Q: What does DFT-PBEsol give for Cu2HgPbS4 in I-42m, #121 ((001) biaxial strain, ε = +1%)?
A: The lowest optical phonon at the zone centre (negative if imaginary) is 47.36 cm⁻¹.